First-principles data

With ωB97M-V/C-PCM//B3LYP-D4, we obtain for the solution-phase reaction Si(OH)(CH3)(OSiH3)2 + S(O)2(OH)(OOH) → Si(OH)(OCH3)(OSiH3)2 + H2SO4 (solvent: water) (in pure water, 1 M undissociated molecules, continuum solvation only) (remark: checked against only a few measurements) a ΔG at 25 °C of -345.1 kJ mol⁻¹. With ωB97M-V/C-PCM//B3LYP-D4, we obtain for the solution-phase process CH3C(O)OOH + [SiF3(BH3)]⁻ → CH3COOH + [SiF3(OBH3)]⁻ (solvent: water) (in pure water, 1 M undissociated molecules, continuum solvation only) (remark: checked against only a few measurements) a ΔG at 25 °C of -447.3 kJ mol⁻¹.